RbKCl2F12 [R-3] by DFT-HSE06 -> ΔE_mix vs. R-3 KClF6 and R-3 RbClF6 0.569 meV atom⁻¹